Within r²SCAN, As1 Mo1 P1 (C2/m) is found to have an average distance from the Mo site to its 9 nearest neighbors of 2.616 Å.